crystal & space group & case & theory & result \\
\hline
SrGdCuSe3 & Pnma & - & r²SCAN+rVV10 & formation energy per atom -1.79 eV/atom \\
Zr$_6$ReZn$_5$ & Cmmm & (021) face & r²SCAN & surface energy per unit area 1.90 J/m^2 \\
Li$_8$MgNi & R-3m & - & r²SCAN & net magnetization 0.00 μB per atom \\
CsZr$_3$CoP$_2$S$_2$ & R-3m & - & PBEsol & net magnetization 0.00 μB per atom \\
AgCuGaAlS$_4$ & I-4 & - & r²SCAN+rVV10 & bulk modulus B$_0$ 82 GPa \\
ZnGa$_2$GeAs$_4$ & I-42m & - & a learned potential, on slabs that it relaxed and DFT didn't & ⟨γ⟩_Wulff (MLIP-relaxed slabs, not DFT-relaxed) 0.91 J/m^2; area fraction of the dominant facet family in the Wulff shape (MLIP-relaxed slabs, no DFT relaxation) 45 %; flatness of the Wulff polyhedron based on surface slabs relaxed only with a machine-learned force field 1; elongation of the Wulff polyhedron based on surface slabs relaxed by a machine-learned force field instead of DFT 1.04; Wulff shape sphericity (MLIP-relaxed slabs, no DFT relaxation) 0.95 \\
Ba$_8$Pd$_8$O$_{23}$ & P-1 & no spin & r²SCAN & cell volume per atom 15.4 Å3/atom \\
CaAl$_2$ThO$_6$ & P2$_1$/m & - & G0W0 with the Bethe-Salpeter equation (from r²SCAN) & computed optical gap E$_{opt}$ from G_0W_0 plus the Bethe-Salpeter equation 7.03 eV; lowest G₀W₀-BSE excitation energy at Q = 0 7.12 eV; computed exciton binding energy E$_b$ accounted for in the optical band gap 0.46 eV \\
PdGa5Al3O14 & P1 & - & DD-r²SCANH with spin-orbit coupling & computed band gap E$_g$ 3.94 eV \\
Ti2Be17 & R-3m & - & r²SCAN+rVV10 & net magnetization 0.00 μB per atom \\
Ag16MnAl7SiB7O32 & P1 & - & r²SCAN & bulk modulus B$_0$ 147 GPa \\
Co$_3$RhSn$_4$ & P-62m & - & r²SCAN & highest magnetic moment on any atom 1.25 μB; saturation magnetization 0.00 T; absolute DOS spin polarization at E$_F$ 0.00 %; energetic preference for ferromagnetism over the lowest-lying alternative ordering -31 meV per magnetic atom \\
Li3Sr4CuAs4 & P63/mmc & (11-20) surface & r²SCAN+rVV10 & surface energy per unit area 0.92 J/m^2 \\
Mg$_6$SnSe$_8$ & Fm-3m & Ag interstitial defect & r²SCAN+rVV10 & ΔV on adding one Ag atom 9.2 Å^3; difference in total cell magnetic moment (with minus without one interstitial Ag atom) 0.00 μB \\
NaCa$_3$AlAs$_2$Se$_2$ & P2/m & (10-1) face & r²SCAN+rVV10 & surface energy per unit area 0.61 J/m^2 \\
ordered Ba$_{0.5}$Sr$_{0.5}$Ca$_2$Ru$_4$Si$_4$ & P-42m & - & r²SCAN & calculated density 5.61 g/cm^3; E$_{compound}$ − E$_{competing}$ phases 87 meV per atom; crystal binding energy relative to isolated atoms 5.19 eV/atom; total density of states (TDOS) at E$_F$ 0.32 per eV per atom \\